Computed values

formula, space group, system, theory, remark, result
"C replacing O, plus added H, near the interface of an amorphous HfO2 layer on amorphous InGaZnO4", -, 6.7 Å into the amorphous InGaZnO4 from interface 1, hybrid DFT (HSE06), one site in one model; the passivant doesn't stay bonded at the defect, total spin magnetisation in charge state +7 0.00 μ_B
WSi2, I4/mmm, Fe migration by the interstitial mechanism, DFT (r2SCAN), -, "Q_B(Fe, TS) from Bader charge analysis -1.08 e; Fe magnetic moment at the saddle point 1.06 μ_B; saddle-point relaxation volume 22.1 Å³; minimum Fe-Si distance at the transition state 2.04 Å; minimum Fe-W distance at the transition state 2.16 Å"
bare Ru(0001) surface, -, "N atom (bonded to 2 H and C, and to Ru of the surface) of intact adsorbed (3-aminopropyl)triethoxysilane, coverage 0.63 per nm²", r2SCAN+rVV10, -, "bond distance R(N–H) 1.02 Å; bond distance R(N–C) 1.48 Å; distance from adsorbate N to the bonded surface Ru atom 2.24 Å; height along the surface normal, measured from the adsorbate-free slab's topmost heavy atom 2.3 Å"
"initially bare CoSi2(111), ending in a Si-Co-Si trilayer, after adsorbing 8.2 O per nm²", -, 1.10 nm² cell, r2SCAN+rVV10, "a rebuilt layer, which a real surface needn't reach; from a provisional projection", "baseline mean ICOHP per surviving Si–Co back bond, prior to modification, surface Si that goes on to bond 1 added O -2.43 eV; final-state average ICOHP of the unbroken back bonds to Co of surface Si atoms having 1 added O neighbors -2.22 eV"